Calculated properties

Task: estimate the HSE06 hybrid DFT result for Fe1 Ni4 Pt1 (space group Cmmm).
Answer: calculated band-gap energy 0.00 eV

Q: What does HSE06 hybrid DFT give for C1 Cs1 Np1 O5 (space group P6_3/mmc)?
A: The calculated band-gap energy is 4.05 eV.